First-principles data

crystal  case  theory  remark  ⁶⁷Zn quadrupole coupling constant (C_Q) [MHz]
amorphous Ga-Zn mixed oxide with a molar Ga-to-Zn ratio of 1:2  Zn atom (bonded to 4 O; 2.90 Å from the defect) at interstitial H (charge -1; as a hydroxyl; nearest metals Zn at 2.4 Å, Zn at 2.4 Å, Ga at 2.5 Å, Zn at 2.9 Å and Zn at 3.1 Å)  LAK on r2SCAN geometries  such values missed their lab check; a learned potential made the glass; metals trap two of the electrons, and in HSE06 such forms are almost never as stable as charge +1; includes a lasting rearrangement of the glass; the sign means little, as η is near 1  19.3